DFT results

Calculations on TeSe5 (P2) (start: r²SCAN) with G0W0@r2SCAN yield a lowest direct E$_g$^QP (G0W0 from r2SCAN) of 0.84 eV and a difference between the direct and fundamental band gaps (G0W0 from r2SCAN) of 0.03 eV. With HSE06, we obtain for RbKTa$_2$O$_6$ (P4/mmm) a calculated band gap of 3.7 eV.